First-principles data

[ωB97X-D3(BJ)] Ga(C₂H₄)(C₂H₅)₂ + CHF₃ abstraction channel of the gas-phase Ga(C₂H₅)₃ + CF₃ reaction: activation entropy at 298 K and 1 bar (from separated reactants, doublet path) = -165.3 J/(mol K), zero-point contribution to the activation enthalpy (from separated reactants, doublet path) = -10.3 kJ/mol
[rev-vdW-DF2] bare WC(0001), ending in W, ordered monolayer of the carboxylic acid C13H26O2 (R-COOH → RCOO* + ½ H2, R = dodecyl) (remark: not checked against measurements; a small difference, which magnifies errors; at one density or more, a carboxylate has bent over, and binds through its carbon too): reaction energy per added molecule (on going from 3.90 to 4.55 per nm², negative if favourable) = -3.5 eV, reaction energy per added molecule (on going from 4.55 to 5.47 per nm², negative if favourable) = -3.5 eV
[rev-vdW-DF2] surface reaction NH₃(ads) + I(ads) → NH₂(ads) + HI(ads) on W(110) (remark: a lower path, on which other bonds change too, may exist): N-H distance in the transition state (breaking bond) = 2.22 Å, H-I distance in the transition state (forming bond) = 1.74 Å, magnitude of the transition state's imaginary frequency (rigid slab) = 318 cm-1, net Bader charge on the adsorbate in the transition state = -0.46 e, zero-point correction to the forward barrier = -0.21 eV
[TASK on r2SCAN+rVV10 geometries] a shorted capacitor of polar (Pca21) Hf0.5Zr0.5O2 (001) between W(110) electrodes, 8 cation planes thick, ordered alloy, bcc W strained to fit the film, abrupt single-domain model, polarization counted from cubic fluorite, with Nb in place of all the outermost cations and 1/2 O added for each outermost cation at its top interface, polarized toward the top interface (remark: not checked against measurements): out-of-plane electric field in the film (negative if it opposes the polarization) = 0.8 MV/cm
[r2SCAN+rVV10] chlorine-modified α-quartz SiO₂(0001), obtained from the bare siloxane-terminated surface by replacing 4.9 O/nm² with 2 Cl apiece, 1.44 nm² cell (remark: a rebuilt layer, which a real surface needn't reach): mean Bader charge before the modification (lifted surface Si bonded to 2 Cl of the added atoms) = 3.35 e, mean Bader charge after the modification (lifted surface Si bonded to 2 Cl of the added atoms) = 3.22 e, mean length of the intact back bonds to O before the modification (lifted surface Si bonded to 2 Cl of the added atoms) = 1.605 Å, mean length of the intact back bonds to O after the modification (lifted surface Si bonded to 2 Cl of the added atoms) = 1.611 Å
[r2SCAN meta-GGA] Si interstitial near the SiO₂/Si₃N₄ interface, 2.4 Å into the amorphous Si3N4 from interface 1, bonded to 2 N + 1 O + 1 Si at charge +2, bonded to 2 N + 1 Si at charge -2 (remark: one site in one model; a metastable level in HSE06; the glass itself may hold the carrier; includes a wider rearrangement of the stack; the defect moves or rebonds away from this site; its depth differs with its charge; the same calculation in HSE06 missed its lab check): transition level above valence band of amorphous Si3N4 (-1/-2) = 2.69 eV
[rev-vdW-DF2//r2SCAN+rVV10] GaF₃(011̄2) (5-fold-coordinated site), reaction Ga(dmae)2* + F* → Ga vacancy + GaF(dmae)2(g) (dmae = 2-dimethylaminoethoxide) at a top Ga atom (originally bonded to 5 F), 2.01 nm² cell (remark: not checked against measurements; a state may be metastable): desorption energy of the etch product = 4.77 eV
[r2SCAN meta-GGA] baddeleyite-type hafnia, Lu on the Hf site next to W on the Hf site, in its lowest form at each charge (remark: the supercell may bias an open shell's anisotropy; not checked against measurements): lowest principal value of the elastic dipole (positive if it expands the crystal) (charge -1, Fermi level at the valence band top) = 0.7 eV, middle principal value of the elastic dipole (positive if it expands the crystal) (charge -1, Fermi level at the valence band top) = 2.4 eV, highest principal value of the elastic dipole (positive if it expands the crystal) (charge -1, Fermi level at the valence band top) = 7.1 eV
[ωB97M-V/SMD//B3LYP-D4] Si(OSiH₃)(CH₃)₂–OSiH₃ + H₂PO₄⁻(aq) (Si–O cleavage, low-k SiCOH cluster model), 3 further explicit waters, etchant at 1 mol/L, associative path (remark: this method missed its lab check): Gibbs energy barrier at 25 °C (largest rise from the reactants or any minimum reached first) = 86.7 kJ/mol, log10 of the Eyring rate per bond in s⁻¹ (25 °C, 1 mol/L of etchant) = -2.4, log10 of the second-order Eyring rate constant per bond in L mol⁻¹ s⁻¹ (25 °C, dilute limit) = -2.4
[RPBE on r2SCAN+rVV10 geometries] lone lead atom on a free-standing one-layer 1H-MoS₂ membrane with a small pore of two neighbouring missing S columns (remark: the same calculation in r2SCAN+rVV10 missed its lab check): binding energy (at its deepest site, against the free atom, positive if bound) = 2.61 eV, energy relative to the free atom (at the transition state for passing through) = 1.34 eV, energy relative to an adatom on the pristine sheet (at its deepest site) = -2.01 eV, energy relative to an adatom on the pristine sheet (at the transition state for passing through) = 1.93 eV
[r2SCAN meta-GGA] amorphous indium gallium zinc oxide with an atomic ratio of In:Ga:Zn = 4:1:1, 48 In atoms, defect-free, quenched sample 7 (remark: such values missed their lab check, which had only other elements; a learned potential made the glass): mean size of the quadrupole coupling C_Q of ¹¹⁵In (over all) = 184 MHz, mean size of the quadrupole coupling C_Q of ¹¹⁵In (over the 6 bonded to 4 O) = 206 MHz, mean size of the quadrupole coupling C_Q of ¹¹⁵In (over the 15 bonded to 5 O) = 186 MHz, mean size of the quadrupole coupling C_Q of ¹¹⁵In (over the 26 bonded to 6 O) = 177 MHz
[harmonic transition-state theory on RPBE//rev-vdW-DF2] the reaction Si2H6* → SiH3SiH2* + H* on Si-terminated Mo3Si(110) precovered with 5.9 I per nm², 1.35 nm² cell (remark: it may split as it lands; getting through the layer probably has a higher barrier; the reactant is unbound in this method, so this means little): log10 of the forward rate constant in s⁻¹ (200 °C) = -1.1, log10 of the forward rate constant in s⁻¹ (300 °C) = 0.9, log10 of the forward rate constant in s⁻¹ (400 °C) = 2.3
[HSE06 on r2SCAN geometries] a-Ga-Zn-O (cation ratio Ga:Zn = 1:2), Ga atom (bonded to 4 O; 3.21 Å from the defect) at an O vacancy (charge +2; the missing O was bonded to 1 Ga and 2 Zn; nearest metals Zn at 1.9 Å, Ga at 2.2 Å, Zn at 2.6 Å, Ga at 3.2 Å and Ga at 3.9 Å) (remark: such values missed their lab check; a learned potential made the glass; includes a lasting rearrangement of the glass): quadrupole coupling C_Q of ⁷¹Ga = -19.0 MHz
[HSE06 ΔSCF] Si₀.₇₅Ge₀.₂₅(001) channel strained to Si with HfO₂/SiO₂ as gate dielectric, Ge atom (bonded to 2 Si at 2.35 Å, 1 P at 2.35 Å and 1 Ge at 2.45 Å; bonded to the added P; 1.8 Å into the Si0.75Ge0.25 from the Si0.75Ge0.25/SiO2 interface at the channel's lower face) at a Si dangling bond (backed by two Ge and one Si) with P in place of the Si (charge 0; 0.5 Å into the Si0.75Ge0.25 from the Si0.75Ge0.25/SiO2 interface at the channel's lower face) in a stack (remark: atoms' shifts narrowly missed their lab check; one small model of the interface; the alloy is an ordered stand-in): core-level Ge 2p binding-energy shift (relative to the same atom without the defect) = 0.28 eV
[DD-r2SCAN] alpha-aluminum oxide, Hf on the Al site next to Zr on the Al site, in its lowest form at each charge (remark: not checked against measurements): relaxation volume (charge 0) = 22.6 Å³, slope of the formation energy with tensile biaxial strain in the (001) plane (charge 0) = -765 meV/%, slope of the formation energy with tensile strain under uniaxial stress along [100] (charge 0) = -270 meV/%
[RPBE + harmonic transition-state theory on rescaled r2SCAN geometries and vibrations] titanium disilicide [Cmcm], diffusion of interstitial B, on the way B takes a site of Si and pushes that atom out, in the slowest direction, along [010] (remark: not checked against measurements; one hop wasn't confirmed by a DFT saddle, so a barrier may be higher; most of the impurity would be trapped at vacancies, so a measured diffusivity would be lower; reaching this path from the most stable site may cost more): log10 of the diffusivity in m²/s (100 °C) = -25.5, log10 of the diffusivity in m²/s (400 °C) = -16.4, log10 of the diffusivity in m²/s (800 °C) = -12.2, activation energy of diffusion (Arrhenius slope at 400 °C) = 1.51 eV, log10 of the diffusion prefactor D0 in m²/s (400 °C) = -5.1
[ωB97M-V//ωB97X-D3(BJ)] gas-phase dissociative ionization e⁻ + TeMe(OtBu) → Te(OtBu)⁺ + CH3 + 2 e⁻ (remark: not checked against measurements): thermochemical threshold energy at 0 K = 10.18 eV
[r2SCAN+rVV10] hexagonal cadmium selenide, Ar interstitial: Bader charge of the Ar atom (defect charge 0) = -0.10 e
[RPBE+D4] diffusion of the pair of substitutional S and a vacancy on Si sites along the coincidence interface of tetragonal MoSi2(110) with two sheets of graphene, matched at 4:13 surface cells, rotated by 13.9°, graphene strained by 2.1% and 1.8% (remark: the same calculation in r2SCAN missed its lab check; an idealized interface; may be too low, as the bulk's cell is small): segregation energy from the same defect in bulk MoSi2 (negative if bound) = -2.45 eV
[r2SCAN+rVV10] (Ca, Ti)-codoped w-GaN with Ca on 8.33% and Ti on 8.33% of cation sites, (0001) film at -2% biaxial strain, one quasi-random Ga40Ca4Ti4N48 cell, lowest unconstrained path found for polarization reversal in 48 formula units: volume per cation site (at the transition state) = 23.40 Å³, c/a ratio (at the transition state) = 1.690, computed band gap (at the transition state) = 2.0 eV
[r2SCAN ΔSCF on r2SCAN+rVV10 geometries] amorphous InGaZnO₄ bearing 6.9 OH groups per square nanometer, Hf atom (in C12H33HfN4; bonded to 4 N, and to 2 O of the surface) of reacted Hf(NEtMe)4 (turned into C12H33HfN4 (with H from the slab, on Ga and O)), coverage 0.43 per nm² (remark: its lab check passed, but had no case like this; one small patch, and a learned potential made the glass; the surface is metastable, as it has a lower form; its calibration, in a metal, may not carry over; other products may be lower; less sure for a transition metal in a compound): core-level Hf 4f7/2 binding energy (from the vacuum level of the adsorbate-free surface, calibrated to one measured line) = 20.30 eV
[r2SCAN ΔSCF on r2SCAN+rVV10 geometries] Si₀.₅Ge₀.₅(100) with OH and H coadsorbed at the Si and Ge sites, respectively, of every dimer, on alternate sides of the row, In atom (in C2H6In; bonded to 2 C, and to O of the surface) of the adsorbed product of the step O-H* + InMe3 → O-InMe2* + CH4, coverage 0.82 per nm² (remark: not checked against measurements; one random arrangement of the alloy; the product may have lower forms): core-level In 3d5/2 binding-energy shift (relative to In bonded to 3 C in gaseous InMe3) = -0.94 eV, initial-state part of the In 3d5/2 shift (relative to In bonded to 3 C in gaseous InMe3) = 0.65 eV, final-state (screening) part of the In 3d5/2 shift (relative to In bonded to 3 C in gaseous InMe3) = -1.59 eV
[r2SCAN+rVV10] amorphous CaMgSi₂O₆ network, reaction Si-O + HF → Si-F + H-O of one molecule with one Si-O bond, at one 1.91 Å bond picked for a low product, with the attacked Si bonded to 5 O, and the leaving O to 2 Si and 1 Mg at angles of 93° and 138° to the bond (remark: a learned potential made the glass; other bonds change too; the molecule splits at another bond first): zero-point correction to the reaction energy (from the free gas and the empty glass) = 0.06 eV
[r2SCAN+rVV10] θ-TaN(0001), with a full layer of NH in the places of the next N, surface N atom (bonded to 3 Ta, and to Si of the adsorbate; 0.1 Å above the adsorbate-free surface's top heavy atom) beside the adsorbed product of the step N-H* + SiMe3(NMe2) → N-SiMe3* + HNMe2, coverage 1.12 per nm² (remark: an idealized termination; the program warned about the relaxation's electronic state; the product may have lower forms): bond length N-Ta = 2.14 Å, bond length N-Si (to the adsorbate) = 1.73 Å